Computed values

crystal; system; theory; remark; Zr 3d5/2 BE (vs. E_vac of the adsorbate-free surface, one-point calibration to experiment) [eV]
hydroxylated monoclinic ZrO2(-111), with 4.5 bridging OH per nm²; "surface Zr atom (bonded to 6 O, and to N of the adsorbate; 1.3 Å below the adsorbate-free surface's top heavy atom) beside the adsorbed product of the step O-H* + O-Zr(C5H5)(NMe2)2* → (O)2Zr(C5H5)(NMe2)* + HNMe2 (earlier: ZrCp(NMe2)3 binds at O-H and loses NMe2 as HNMe2), coverage 0.75 per nm²"; HSE06 ΔSCF on r2SCAN+rVV10 geometries; "its lab check passed, but had no case like this; its calibration, in a metal, may not carry over; the product may have lower forms; less sure for a transition metal in a compound"; 186.10
bare monoclinic-phase HfO2 (-111) substrate; "Zr atom (in Cl3Zr; bonded to 3 Cl, and to 2 O of the surface) of the adsorbed product of the step ZrCl4 → ZrCl3* + Cl*, 0.76 nm⁻² coverage"; HSE06 ΔSCF on r2SCAN+rVV10 geometries; "its lab check passed, but had no case like this; its calibration, in a metal, may not carry over; the product may have lower forms; less sure for a transition metal in a compound"; 187.65
surface-hydroxylated anatase TiO2(001) (4.7 OH_t/nm²); "Zr atom (in C8H26N4Zr; bonded to 4 N, and to 2 O of the surface) of reacted Zr(NMe2)4 (turned into C8H26N4Zr (with H2 from the slab, on O)), 0.78 nm⁻² coverage"; r2SCAN ΔSCF on r2SCAN+rVV10 geometries; "its lab check passed, but had no case like this; the real surface's full reconstruction is left out; its calibration, in a metal, may not carry over; other products may be lower; less sure for a transition metal in a compound"; 186.58